Calculated properties

tetragonal ZrCuSiAs in P4/nmm
functional: DFT-LDA
electronic density of states near the Fermi level (within about 0.4 eV): 0.203 states/eV per atom

zinc-blende titanium(IV) carbide
functional: DFT (PBEsol)
lattice parameter a: 4.685 angstrom
density: 3.867 g/cm³
average nearest-neighbour interatomic distance: 2.029 angstrom
minimum interatomic distance: 2.029 angstrom
experiment: TiC (cubic, Fm-3m): density = 4.9 g/cm³